[transition-state theory on r2SCAN+rVV10] a-Al2O3 with a surface OH coverage of 7.2 per nm², MoO2Cl2 adsorbed on a full inhibitor layer of 1-octanethiol (bound by OctSH + OH* → C8H17S* + H2O; 4.5 per nm²), less one molecule per cell,, lateral cell area: 1.11 nm² (remark: not checked against measurements; one patch of a glass that a learned potential made; the slab has a lower form; with estimated vibrations): Arrhenius E_a for molecular desorption at 400 °C = 0.83 eV, log10 of the pre-exponential factor for molecular desorption in s⁻¹ at 400 °C = 17.3, common logarithm of k_des in s⁻¹ for the molecularly adsorbed species leaving intact at 250 °C = 9.3, common logarithm of k_des in s⁻¹ for the molecularly adsorbed species leaving intact at 400 °C = 11.1, common logarithm of k_des in s⁻¹ for the molecularly adsorbed species leaving intact at 550 °C = 12.2
[r2SCAN-D4//PBE0-D3(BJ)] gas-phase reaction BiCl2Br → BiCl2 + Br (remark: not checked against measurements): bond dissociation enthalpy, ΔH_298 = 256.4 kJ mol⁻¹